Computed values

With r2SCAN+rVV10, we obtain for the etch step (*NH)3SiF + HF(g) + NH3(g) → (*NH)2SiF2 + *NH2 + NH3(g) (HF breaking the Si-N back bond, with NH3 as the proton's relay; NH in place of three of the site's O neighbours) on hydroxylated (101) surface of α-cristobalite SiO$_{2}$ with 4.9 single silanol groups nm⁻² (1.63 nm² cell) (remark: this method missed its lab check on barriers; a higher saddle may lie on the way; the saddle covers only a later part of the step; the saddle covers only part of the step) an activation energy from the adsorbed state of 0.93 eV, an energy of the TS referenced to the separated reactants of -0.68 eV, a reverse barrier from the adsorbed products of 0.54 eV and an E$_{a}$,overall (largest rise from any state to a later one, incl. desorption) of 1.00 eV.

Calculations on the etch step (*N)3Si(OH) + H2O(g) → (*N)2Si(OH)2 + *NH (H2O breaking the Si-N back bond, with a neighbouring group of the surface as the proton's relay) on β-Si$_{3}$N$_{4}$(10-10) with 4.5 × 10¹⁴ NH$_{2}$/cm² and 4.5 × 10¹⁴ NH/cm² (1.32 nm² cell) with HSE06-D3(BJ)//r2SCAN+rVV10 (remark: r2SCAN+rVV10 missed its lab check on barriers) yield an activation energy from the adsorbed state of 2.94 eV, a ΔE‡ measured from the separated reactants of 2.34 eV and an energy barrier for the reverse reaction of 2.49 eV.

With ωB97M-V//r2SCAN+rVV10, we obtain for the reaction InMe3 → InMe2* + Me* (dissociative adsorption) on pristine wurtzite ZnO(10-10) (1.34 nm² cell) (remark: r2SCAN+rVV10 missed its lab check on barriers; a lower path may exist) an activation energy from the adsorbed state of 0.68 eV, an apparent barrier referenced to separated reactants of -1.17 eV and an activation energy for the back reaction of 0.82 eV.

With HSE06-D3(BJ)//r2SCAN+rVV10 with a ωB97M-V cluster correction, we obtain for the etch step (*Ge)(*GeH)2Ge• + CH2F2(g) → (*Ge)(*GeH)2GeF + CH2F(g) (the dangling bond taking F from CH2F2) on slab of Ge(110) whose top-layer atoms are each capped with one H (1.36 nm² cell) (remark: r2SCAN+rVV10 missed its lab check on barriers; semilocal DFT tends to lower or remove radicals' barriers) an activation energy from the adsorbed state of 1.59 eV, a ΔE‡ measured from the separated reactants of 1.44 eV, a reverse barrier from the adsorbed products of 1.18 eV and an effective activation energy E$_{a}$,eff (largest rise from any state to any subsequent state, desorption included) of 1.59 eV.